Simulation summary

Q: What does r²SCAN+rVV10 give for trimethoxy(phenyl)silane adsorbed on a-SiO2 with an OH site density of 4.1 sites/nm² (1.45 nm² periodic slab model) (remark: not checked against measurements; one patch of a glass that a learned potential made; the slab has a lower form)?
A: The molecular adsorption energy (negative if bound) is -1.46 eV.